Si(111), with one H on each top Si atom, etch step (*Si)SiHF2 + HCl(g) → *SiH + SiHClF2(g) (HCl breaking the last Si-Si back bond), 1.15 nm² cell / RPBE//r2SCAN+rVV10 (remark: not checked against measurements) / adsorption energy ΔE_ads of the unreacted species (more negative = more strongly bound): 0.02 eV / ΔE (separated reactants → separated products): -0.98 eV / reaction energy from separated reactants to adsorbed products: -0.86 eV / desorption energy of the gas-phase product: -0.11 eV
H interstitial in amorphous In-Ga-Zn-O (In:Ga:Zn = 1:1:2), N = 162 atoms, sample 3, E_F − E_CBM = 0, with respect to ½H₂ / HSE06 hybrid DFT (remark: a learned potential made the glass; not checked against measurements) / minimum formation energy among the sites for charge +1: -0.87 eV / defect formation energy at the lowest-energy site (q = -1, only the hydride counted for q = -1): 1.01 eV
structural model 2 of the SiO₂ film on Si₃N₄, model's 67 N atoms bonded to three Si in the amorphous Si3N4 in a stack / PBEsol on HSE06 geometries (remark: atoms' shifts narrowly missed their lab check; one small model of the interface) / mean initial-state N 1s BE shift vs. the mean line inside the a-Si₃N₄: 0.03 eV / lowest initial-state contribution to the nitrogen 1s chemical shift from the mean peak position inside the amorphous Si₃N₄: -0.88 eV / max. initial-state N 1s BE shift (vs. mean BE inside the a-Si₃N₄): 0.88 eV
MFM capacitor at V = 0 (film: Pca21 Hf₀.₅Zr₀.₅O₂ (001), both electrodes: TiN (111) with Ti termination), 8 cation planes thick, ordered alloy, rock-salt TiN strained to fit the film, abrupt single-domain model, polarization counted from cubic fluorite, polarized from bottom to top, with one O vacancy between cation planes 6 and 7 from the bottom, on a site that is fourfold in the bulk, one per 79 Å², neutral cell / PBEsol with a finer k-mesh on r2SCAN+rVV10 geometries (remark: not checked against measurements; the film became distorted at an interface) / vacancy formation energy E_f (O₂ reference at 0 K, no correction): 5.81 eV
amorphous InZnO_x (In/Zn = 1/2), O vacancy holding two H (charge +1; as two H on metals; the missing O was bonded to 1 In and 3 Zn; nearest metals Zn at 1.7 Å, In at 1.9 Å, Zn at 2.2 Å, Zn at 2.7 Å and In at 3.2 Å) / HSE06 hybrid DFT (remark: not checked against measurements; a learned potential made the glass) / relative energy referenced to the average of the two adjacent charge states (if positive, not stable at any Fermi level): 2.09 eV
freestanding (011)-oriented ZrO₂ thin film 8 cation layers thick, cut from the ferroelectric orthorhombic Pca2_1 phase, c as the polar axis, 2 O removed from each side per 38 Å² cell, 2 F added for every O removed / PBEsol on r2SCAN+rVV10 geometries (remark: not checked against measurements; it may have no barrier to the lower form; only metastable) / difference in vacuum energy level, positively poled face minus negatively poled face: -1.30 eV
clean Mo(110) surface after uptake of 7.2 S atoms/nm², 0.84 nm² supercell / r2SCAN+rVV10 / q_Mo from Bader analysis before modification, averaged over surface Mo that will bond to 1 added S: -0.07 e / ⟨q_Bader⟩ after modification, surface Mo coordinated by 1 added S: 0.29 e / starting mean length of the surviving Mo–Mo back bonds at surface Mo to which 1 added S will be bonded: 2.695 Å / final mean length of surviving Mo–Mo back bonds at surface Mo coordinated by 1 added S: 2.708 Å
dissociation of adsorbed CHNH into adsorbed HCN and H on the Al/Ni-terminated NiAl(110) surface / rev-vdW-DF2 (remark: not checked against measurements) / ΔE_r (each adsorbed species calculated separately): 0.21 eV